Crystal, Functional, Remark, "Reaction energy relative to isolated adsorbed species, without coadsorbate interactions [eV]"
the reaction Hf(N(CH3)2)3(Cp)* + H* → Hf(N(CH3)2)3* + CpH* on Si-terminated HfSi(210) (axes b < c < a), r²SCAN+rVV10//rev-vdW-DF2, this method puts whole depositions too far uphill, -0.89
elementary step Ru(C₂H₄)Cl₃* → RuCl₃* + C₂H₄* on RuAl(110) with mixed Al/Ru termination, RPBE//rev-vdW-DF2, this method puts whole depositions too far uphill, 0.20